{"compound": "ZrTiAs", "space_group": "I4/mmm", "system": "at 5 gigapascals", "method": "HSE06", "lowest q = 0 optical phonon frequency ν_opt (minus sign if imaginary) [1/cm]": 123.9}